Q: What does HSE06 on r2SCAN geometries give for a Ga atom (neighbours O at 1.92, 1.93, 2.01, 2.15 and 2.33 Å; H at 1.67 Å; nearest metal Ga at 2.83 Å; 1.67 Å from the defect) at an O vacancy holding one H (charge +1; as H on metal; the missing O was bonded to 1 In, 1 Ga and 2 Zn; nearest metals Ga at 1.9 Å, In at 2.2 Å, Zn at 2.3 Å, Zn at 2.5 Å and Zn at 3.6 Å) in amorphous InGaZnO<sub>4</sub> quenched at 270 K/ps (remark: such values missed their lab check; a learned potential made the glass; includes a lasting rearrangement of the glass)?
A: The quadrupole coupling C_Q of ⁷¹Ga is -18.5 MHz and the field-gradient asymmetry η is 0.33.

Task: estimate the r2SCAN+rVV10 result for the point defect Cr<sub>i</sub> in zinc-blende InSb in F-43m (remark: a lower state may be missing).
Answer: unpaired electrons (charge +1) 5 and local moment on the Cr atom (charge +1, in its PAW sphere) 3.76 μB

Q: What does PBE0-D3(BJ)//ωB97X-D3(BJ) give for the gas-phase dissociation Hf(NMe2)3(OiPr) → Hf(NMe2)2(OiPr) + NMe2 (remark: not checked against measurements)?
A: The bond dissociation energy at 0 K is 3.91 eV.

Task: estimate the PBEsol result for a MgO/BeO superlattice (rock salt, (001) orientation) (4 and 2 cation planes in turn, stress-free, space group Pmn21, pseudocubic axes a ≤ b) (remark: not checked against measurements; the rock-salt cell is probably only metastable).
Answer: mean polar displacement of Mg along a 0.122 Å, mean polar displacement of Mg along b 0.122 Å, mean polar displacement of Mg along c 0.000 Å and ionic polarization from formal charges 54.2 μC/cm²

Q: What does r2SCAN+rVV10 give for one HF molecule in hydrogenated amorphous silicon (a-Si:H) containing 10% hydrogen (H<sub>12</sub>Si<sub>108</sub> supercell) (most stable site in a single supercell, center 2.31 Å from the nearest unperturbed host atom, shortest guest–host distance d(H–H) = 1.51 Å) (remark: not checked against measurements; a learned potential made the glass; for the intact gas, which may also react with the glass)?
A: The solution energy (from the free gas, negative if bound) is -0.37 eV and the zero-point correction to the solution energy is 0.04 eV.

Task: estimate the optB88-vdW//r2SCAN+rVV10 result for the reaction [C4H9S]* + MoOCl4 → Cl* + [C4H9S]MoOCl3* at a full inhibitor layer of butanethiol (bound by BuSH → C4H9S* + ½ H2; 5.6 per nm²), less one molecule per cell, on clean TiN(100) (cell footprint 1.78 nm²) (remark: not checked against measurements; other bonds change too; the reference layer relaxed to a lower form).
Answer: reaction energy (from the separated reactants to the separated products) 0.56 eV

Q: What does r2SCAN give for a Zn atom (bonded to 3 O and 1 H; to 4 O without the defect; 1.78 Å from the defect) at an O vacancy holding two H (charge +2; as one H on metal and a hydroxyl; the missing O was bonded to 1 Ga and 3 Zn; nearest metals Ga at 1.7 Å, Zn at 2.0 Å, Zn at 2.1 Å, Zn at 2.4 Å and Ga at 3.3 Å) in amorphous mixed oxide of indium, gallium and zinc in the atomic proportions 1:3:6 (remark: such values missed their lab check; a learned potential made the glass; includes a lasting rearrangement of the glass; the sign means little, as η is near 1)?
A: The quadrupole coupling C_Q of ⁶⁷Zn is 28.4 MHz and the field-gradient asymmetry η is 0.95.

Task: estimate the r2SCAN result for oxygen vacancy in TiN(001)/a-Ta<sub>2</sub>O<sub>5</sub>/TiN(001) stack with 5.2 extra O atoms per nm² (interface 2, 1.9 Å from the electrode's outermost plane, site bonded to 1 Ta and 1 Ti, 8.6×10¹³ /cm²) (remark: one site in one model; only metastable here).
Answer: number of Bader electrons that the electrode gains from the defect 0.78 and shortest distance across the vacancy, Ti-Ta 4.33 Å